{"formula": "Cs4K3NaW4S16", "sg": "P1", "xc": "HSE06+D3", "calculated band-gap energy [eV]": 2.65}
{"formula": "BaPtO3", "sg": "P63cm", "xc": "HSE06", "calculated band-gap energy [eV]": 3.70}
{"formula": "KPbBiTeO6", "sg": "#4", "xc": "an optimally tuned hybrid with spin-orbit coupling", "calculated band-gap energy [eV]": 2.95}
{"formula": "Nb2InN", "sg": "#164", "xc": "r2SCAN", "calculated band-gap energy [eV]": 0.00}
{"formula": "PtB", "sg": "#194", "xc": "r2SCAN", "calculated band-gap energy [eV]": 0.00}
{"formula": "LuAcS3", "sg": "#62", "xc": "HSE06", "calculated band-gap energy [eV]": 1.50}
{"formula": "Sr4YBiSe4", "sg": "#87", "xc": "HSE06", "calculated band-gap energy [eV]": 1.59}
{"formula": "Al2SbAs", "sg": "C2", "xc": "G0W0 with spin-orbit coupling", "calculated band-gap energy [eV]": 1.90}
{"formula": "BaY2S4", "sg": "#62", "xc": "HSE06", "calculated band-gap energy [eV]": 2.65}
{"formula": "Tl2TiO3", "sg": "Cmc21", "xc": "HSEsol", "calculated band-gap energy [eV]": 2.67}
{"formula": "Sr9Bi2Te6", "sg": "#164", "xc": "HSE06", "calculated band-gap energy [eV]": 1.56}
{"formula": "Li16Ba6Pd7", "sg": "#225", "xc": "r2SCAN", "calculated band-gap energy [eV]": 0.00}
{"formula": "Mo2Pt", "sg": "P21/m", "case": "no spin", "xc": "r2SCAN", "calculated band-gap energy [eV]": 0.00}
{"formula": "DyNi2P2", "sg": "#139", "xc": "r2SCAN", "remark": "4f levels left out", "calculated band-gap energy [eV]": 0.00}
{"formula": "Sr4ThO2(O2)4", "sg": "I4/m", "xc": "HSE06", "calculated band-gap energy [eV]": 3.08}
{"formula": "Sr4Be2Sb2S3", "sg": "#164", "xc": "HSE06", "calculated band-gap energy [eV]": 0.90}
{"formula": "Sr7Ru12O36(O2)2", "sg": "#1", "xc": "HSE06", "calculated band-gap energy [eV]": 1.76}
{"formula": "GeSiO4", "sg": "P3121", "xc": "HSE06", "calculated band-gap energy [eV]": 6.49}
{"formula": "MgBe2F6", "sg": "#5", "xc": "HSE06", "calculated band-gap energy [eV]": 9.75}
{"formula": "TcSb", "sg": "#198", "xc": "HSE06", "calculated band-gap energy [eV]": 1.20}
{"formula": "InGa3(BO3)4", "sg": "#14", "xc": "HSE06", "calculated band-gap energy [eV]": 5.85}
{"formula": "CaMgSe2", "sg": "#166", "xc": "DD-RSH-CAM with spin-orbit coupling", "calculated band-gap energy [eV]": 3.77}
{"formula": "GeSi2O6", "sg": "Pbcn", "xc": "HSE06", "calculated band-gap energy [eV]": 5.59}
{"formula": "K2Sr2Te3", "sg": "R-3m", "xc": "G0W0 with spin-orbit coupling", "calculated band-gap energy [eV]": 3.47}